Simulation summary

We ran PBEsol on a neutral As vacancy (next to 2 Al and 2 Ga) in Ga4AlAs5 (space group Imm2) (30-atom cell) and found that its avg. 1NN radial relaxation around the defect (+ outward, − inward) is -0.298 Å and its largest host-atom relaxation distance is 0.343 Å.
When the (110) facet of TlCsClBr (space group No. 99) (10.3 Å film) is calculated with HSE06@PBE, the EA is 1.9 eV.